crystal	space group	case	theory	result
AlGaIn2O6	No. 187	-	HSE06@PBE	calculated widest gap near the Fermi level 3.517 eV; calculated gap between filled and empty levels 3.517 eV
FePTe3	-	neutral P vacancy in a sheet, 30-atom cell	PBE	height between the outermost atoms 3.114 Å; largest shift of a host atom 1.048 Å